First-principles data

formula; space group; case; functional; remark; density of states within about 0.2 eV of the Fermi level [states/eV per atom]
(100) tetragonal AlIn8 surface; I4/mmm, no. 139; 20.3 Å film; r2SCAN; -; 0.447
(100) tetragonal Ca2InIr2 surface; P4/mbm, no. 127; 10.3 Å film; HSE12s; -; 0.374
(111) cubic Cu2P surface; Fm-3m, no. 225; 9.4 Å film; r2SCAN; -; 0.521
(100) monoclinic CuPt5 surface; C2/m, no. 12; 5.8 Å film; HSE06; doubtful; 0.658